Compound & Symmetry & Case & Method & Remark & Substitution energy E$_{sub}$ [eV] \\
\hline
Ag2In2S3Te & C2 & P substituting for S (site 2 of 2), 1 in 12 & HSE06 & - & 1.76 \\
CuHg$_2$GaSe$_4$ & I$\bar{4}$2m & substitutional Na impurity at the Hg site, substitution level 1/8 & r2SCAN+SOC & doubtful: it includes the strain energy of another functional's geometry & -1.08 \\
MgCu2SiSe4 & Pmn21 & Re substituting for Si, 1 in 4 & PBEsol & - & 3.18 \\
tetragonal TlS & I4/mcm & substitutional Ge impurity at the Tl site (4-fold site), substitution level 1/16 & r2SCAN & - & -0.23 \\
CrVO4-type TlPO$_4$ & - & substitutional Sn impurity at the Tl site, substitution level 1/6 & HSE06 & doubtful: it includes the strain energy of another functional's geometry & -1.57 \\
ScSe & P-6m2 & S substituting for Se, 1 in 18 & PBEsol & - & -0.45 \\
trirutile-type MgBi$_2$O$_6$ & - & substitutional Te impurity at the Bi site, substitution level 1/8 & PBEsol & - & -1.24 \\
NbRhNi$_4$ & F$\bar{4}$3m & substitutional Fe impurity at the Rh site, substitution level 1/4 & PET-OMat-S (machine-learned potential) & - & 0.49 \\
2H-YCuO$_2$ & - & substitutional Sb impurity at the Y site, substitution level 1/8 & PBEsol & - & 6.54 \\
fluorite-type PtAl$_2$ & Fm$\bar{3}$m & substitutional Sb impurity at the Pt site, substitution level 1/16 & PET-OMat-S (machine-learned potential) & - & 2.59 \\
BaLaZn2Si2 & P-3m1 & Mg substituting for Zn, 1 in 8 & PBEsol & - & 0.67 \\
hexagonal TiCrIr6 & P-6m2 & substitutional iron impurity at the iridium site (site 2 of 2), site fraction 1/18 & HSE06 & doubtful & -1.14 \\